Computed values

r2SCAN meta-GGA gives the sulfur interstitial in Ti5Si3 (pentatitanium trisilicide) [P63/mcm, no. 193] (ground-state site, S–Ti coordination number 6, sulfur uptake from H2S with H2 evolution) (remark: not checked against measurements) a solution energy (without zero-point energy) of -2.92 eV and a solution energy (with zero-point energy) of -2.99 eV.
r2SCAN+rVV10//rev-vdW-DF2 gives the reaction Ir(C2H5)(CO)3* → Ir(CO)3* + C2H5* on Ir(111) (remark: the same calculation in rev-vdW-DF2 missed its lab check; a ligand is bound by another atom than usual) an activation barrier from the adsorbed reactant of 1.10 eV.
HISS predicts that a dangling bond on twofold Hf-coordinated O with H added near the interface between amorphous HfO2 and a MoS2 monolayer (depth in a-HfO2 = 1.5 Å, relative to interface 2) (remark: one site in one model; shallow levels aren't counted; a lower structure may be missing) has a stable charge across the gap of monolayer MoS2 of 0.00 e.
transition-state theory on HSE06-D3(BJ) on r2SCAN+rVV10 geometries gives one O atom on free-standing monolayer 1H-MoS2 lacking two S atoms, one from each face and as near each other as possible (remark: not checked against measurements; bonds of the sheet break open; only between two bound sites, not for getting free; assumes that the spin changes freely; leaving the opening costs more; rough, by a factor of ten or more; no tunnelling) a log10 of the rate of crossing the barrier through the sheet in s⁻¹ (from where it lands, 25 °C) of -3.4 and a log10 of the rate of crossing the barrier through the sheet in s⁻¹ (from where it lands, 400 °C) of 5.8.
r2SCAN meta-GGA predicts that a regular Si-Si bond with added F near the interface of SiO2 on Si0.75Ge0.25(001) strained to Si (depth in Si0.75Ge0.25 = 1.5 Å, relative to interface 1) (remark: one site in one model; the passivant doesn't stay bonded at the defect; the defect moves or rebonds away from this site; its depth differs with its charge; not checked against measurements) has a passivation reaction energy (negative if exothermic) exchanging atoms with F2 molecules (Fermi level at mid-gap of Si0.75Ge0.25) of -3.76 eV and a passivation reaction energy (negative if exothermic) from HF, releasing 1/2 H2 (Fermi level at mid-gap of Si0.75Ge0.25) of -0.94 eV.
r2SCAN meta-GGA gives an O atom (bonded to 3 Ga; 2.44 Å from the defect) at an O vacancy with one H 4.1 Å away (charge +1; as H on metal; the missing O was bonded to 3 Ga; the metals nearest to the vacant site are Ga at 2.2 Å, Ga at 2.6 Å, Ga at 2.9 Å, Ga at 3.1 Å and Ga at 3.1 Å) in indium gallium oxide (amorphous, 1 In per 5 Ga) (remark: not checked against measurements; a learned potential made the glass; without the cell's charged background, about 0.2 eV higher per unit of positive charge; with the core hole its sign may differ) an initial-state O 1s binding-energy shift (relative to its element's mean in the defect-free film) of 1.08 eV and an initial-state O 1s binding-energy shift (relative to the same atom without the defect) of 0.77 eV.
r2SCAN meta-GGA predicts that platinum diffusion by exchange with a vacancy in ZrC (zirconium(IV) carbide) [Fm-3m, no. 225] (substituting for Zr, as a complex with a vacant Zr site) (remark: not checked against measurements) has a solute-vacancy binding energy (positive if they attract) of 2.41 eV.
r2SCAN on HSE06 geometries gives the silver interstitial in β-trisilicon tetranitride [P63/m, no. 176] (charge -2, spin 1/2, about Cs symmetry, nucleus: N with 4 Si at 1.75 to 1.93 Å, 1.92 Å from the atom with the most spin) (remark: this charge is never the stable one) a quadrupole coupling eQVzz/h of ¹⁴N of -0.99 MHz and a net spin on the atom (in its Voronoi cell) of 0.092 electrons.
r2SCAN meta-GGA predicts that AlN (space group P63mc) doped with 3.0×10²¹ cm⁻³ C (6.25% of the Al sublattice) (periodic array of neutral dopants, undoped r2SCAN lattice, site symmetry m, no SOC) (remark: not checked against measurements) has a mean energy of the minority-spin C p level in the conduction band (above the valence band edge) of 5.25 eV, a bottom of the minority-spin C p level in the conduction band (above the valence band edge) of 4.91 eV, a top of the minority-spin C p level in the conduction band (above the valence band edge) of 5.46 eV, a filling of the minority-spin C p level in the conduction band of 0.0 % and a share on C of the minority-spin C p level in the conduction band of 44 %.
rev-vdW-DF2//r2SCAN+rVV10 predicts that the reaction GeH3CH3(g) → GeH2CH3* + H* (dissociative adsorption; GeH2CH3 goes to the Si rest atom and H to the Si adatom) at an adatom and the nearest rest atom (bare Si and bare Si) on adatom-reconstructed clean Si(111)-2×2 (A = 1.54 nm² per surface cell) (remark: not checked against measurements) has an adsorption energy before reaction (negative if bound) of -0.35 eV and a reaction energy (from the separated reactants to the product) of -1.92 eV.
r2SCAN with HSE06 band edges gives a lanthanum-on-zirconium substitution in zircon (ZrSiO4) (chemical potentials referenced to the elemental phases) (remark: not checked against measurements) a formation energy with Fermi level in mid gap of 1.88 eV and a most stable charge with Fermi level in mid gap of -1 e.
RPBE//rev-vdW-DF2 gives the elementary step Hf(NH3)F4* → Hf(NH3)F3* + F* at the Hf/N-terminated (100) surface of HfN an activation barrier from the adsorbed reactant of 1.25 eV.